Simulation summary

When Ge1 I3 Na1 in R3m is calculated with HSE06@PBE, the theoretical bandgap energy is 1.5 eV.
We ran DFT (PBE) on B1 In1 N2 in P3m1 and found that its theoretical bandgap energy is 0.9 eV.
When W3MoSe4Te4 in Pm (+1.2% uniaxial strain along [100]) is calculated with HSE06@PBE, the theoretical bandgap energy is 1.3 eV.
We ran HSE06@PBE on O4 S1 Zn1 in F-43m (under 4.5 GPa) and found that its theoretical bandgap energy is 6.7 eV.
We ran HSEsol on Ba1 O6 Sr1 Zr2 in Amm2 and found that its theoretical bandgap energy is 4.7 eV.
When CdZnO2 in P4mm (on the lattice of SnZnO2) is calculated with rVV10, the theoretical bandgap energy is 0.0 eV.
We ran DFT-LDA on Si7 Sn9 in Cmm2 (biaxial ε∥ = -0.8%, (001) plane) and found that its theoretical bandgap energy is 0.0 eV.
When Bi1 Fe1 O2 S1 in P4mm is calculated with DFT (PBE) (remark: not the ground state), the theoretical bandgap energy is 0.0 eV.